{"compound": "gas-phase reaction C6H5NH2 + cyclo[OSiH2OSiH2] → C6H5NHSiH2OSiH2OH", "system": "second reactant: a molecular model of a siloxane ring of two Si; surface modeled: silica", "method": "ωB97X-D3(BJ)", "Hirshfeld charge on the Si at the reaction site in the product [e]": 0.45}